Calculated properties

Compound	Space group	System	Method	Remark	Computed gap between filled and empty levels [eV]
Ga₅AlAsSb₅	P3m1, No. 156	indium incorporated on the gallium sublattice (site 2 of 5), 1-in-15 replacement	GAM	-	0.000
FeSO4	Pmn21	neutral O vacancy (site 1 of 3), 24-atom cell	DFT (r2SCAN)	not the ground state	1.019